First-principles data

crystal & space group & system & method & remark & E_seg at the site nearest the fault plane, negative for binding [eV] & ΔE_seg (most favorable site near the fault, negative = segregation favored) [eV] & change in fault energy per 1% of sites, estimated for a dilute random solid solution [mJ/m²] \\
\hline
Cu & Fm-3m & cobalt on the copper sublattice at the γus configuration for (111) slip by 1/6[11-2] & r²SCAN & not checked against measurements & 0.037 & -0.001 & 2.2 \\